DFT results

| crystal | symmetry | system | functional | remark | summed spin population Σρ(Hf) [electrons] | summed spin population Σρ(O) [electrons] | summed spin population Σρ(Sr) [electrons] |
|---|---|---|---|---|---|---|---|
| HfO2 | Pca21, No. 29 | Sr–Sr defect pair (SrHf–SrHf), 0 charge state, S = 1, near-C1 symmetry | r2SCAN on HSE06 geometries | the electron may be partly the host's own | -0.05 | 2.02 | 0.03 |